First-principles data

Compound; Space group; Case; Method; Remark; Result
N4Si3; P63/m, No. 176; isostructural with β-Si3N4, under isotropic in-plane tensile strain parallel to (10-10), unconstrained in the perpendicular direction; DFT (r2SCAN); -; "bond distance r_Si–N (bond with the largest elongation, ε_biaxial = 0%) 1.735 Å; bond distance r_Si–N (bond with the largest elongation, ε_biaxial = 0.8%) 1.745 Å; bond distance r_Si–N (bond with the largest elongation, ε_biaxial = 2%) 1.759 Å; bond distance r_Si–N (bond with the largest elongation, ε_biaxial = 4%) 1.785 Å; bond distance r_Si–N (bond with the largest elongation, ε_biaxial = 6%) 1.812 Å; bond distance r_Si–N (bond with the largest elongation, ε_biaxial = 8%) 1.842 Å"
amorphous HfO2 with 6.7 OH per 100 Å² of surface; -; "reaction O-H* + Ru(EtCp)2 → O-Ru(EtCp)* + EtCpH (Ru(EtCp)2 = bis(ethylcyclopentadienyl)ruthenium) at a full inhibitor layer of butylphosphonic acid (bound by BuPO3H2 + OH* → PC4H10O3* + H2O; 3.3 per nm²), less one molecule per cell,, in-plane cell area 1.19 nm²"; rev-vdW-DF2//r²SCAN+rVV10; "not checked against measurements; an unconfirmed saddle; one patch of a glass that a learned potential made"; "ETS relative to the separated reactants 0.76 eV; surface reaction barrier starting from the adsorbed state 1.93 eV; ΔETS = ETS(with inhibitor) − ETS(without inhibitor), best site on each surface -0.06 eV"